crystal; space group; case; functional; remark; result
trigonal ordered W0.5Mo0.5SSe; No. 156; neutral S-on-Mo antisite, 24-atom cell; PBE; doubtful: the moment doesn't fit the electron count, so bands are partly filled on this k-mesh; "net spin moment of the cell 0.552 μB; largest spin moment on one atom 0.121 μB"
trigonal YLuO3; No. 156; Y-site Ti, 1 in 6; PBE; doubtful; net spin moment of the cell 0.997 μB
hexagonal NaLiO; No. 194; neutral vacancy on the Li sublattice, 24-atom cell; PBE+D3(BJ); doubtful: the moment doesn't fit the electron count, so bands are partly filled on this k-mesh; "net spin moment of the cell 0.751 μB; largest spin moment on one atom 0.163 μB"
Sc2GaAlO6; R3; neutral Sc vacancy (site 2 of 2), 40-atom cell; PBEsol; -; "net spin moment of the cell 3 μB; largest spin moment on one atom 0.346 μB"
orthorhombic CsI3; No. 62; Cs-site Ba, 25% Ba; PBE; -; "net spin moment of the cell 1 μB; largest spin moment on one atom 0.261 μB"
t-ZrO2; -; Zr-site Ta, 1 in 8; PBEsol; -; "net spin moment of the cell 0.905 μB; largest spin moment on one atom 0.532 μB"
cubic Ni2GeO4; No. 227; neutral vacancy on the Ni sublattice, 28-atom cell; WC; doubtful: the moment doesn't fit the electron count, so bands are partly filled on this k-mesh; "net spin moment of the cell 12.58 μB; largest spin moment on one atom 1.501 μB"
monoclinic Mg5ZnO6; No. 12; Mg-site Cu (site 2 of 3), 10% Cu; PBEsol; -; "net spin moment of the cell 0.999 μB; largest spin moment on one atom 0.566 μB"